First-principles data

According to DFT (PBEsol), ZnSnSb2 in I-42d has an average volume per atom of 31.0 Å^3/atom.
According to r2SCAN meta-GGA, CdRbClBr2 in P21/m, monoclinic ((001) plane strained biaxially by +1.5%, remaining dimensions unchanged) (remark: without LO-TO splitting) has a top zone-centre optical mode of 251 cm-1.
According to PBEsol+SOC, Na2RaSnSe4 in I-42m (remark: doubtful: it includes the strain energy of another functional's geometry) has a formation energy per atom of -1.08 eV/atom.
According to DFT (PBEsol), V2MoCu intermetallic in P4/nmm, tetragonal has an intrinsic resistivity at 300 K of 21.8 μΩ·cm.
At the r²SCAN+D3(BJ)-ATM level, ZnCdSeTe in Pmm2, orthorhombic shows a computed lowest direct bandgap of 1.049 eV.
According to PET-MAD-S 1.6 (machine-learned potential), lead mercury zinc selenide (PbHg2ZnSe4) in Pm, monoclinic has an average volume per atom of 28.7 Å^3/atom.
At the r2SCAN meta-GGA level, tin silicide (SnSi11) in Pmm2, orthorhombic shows an average volume per atom of 21.1 Å^3/atom.
At the OFR2 level, NiCuAl2 in P3m1 shows a computed electronic band gap of 0.00 eV.